* Mg3Pd5O12 (No. 71): r²SCAN calculated band gap 1.1 eV
* Mg2FeTiO6 (No. 146): PBE density 4.07 g/cm³, energy above competing phases 36 meV/atom, cohesive energy 5.54 eV/atom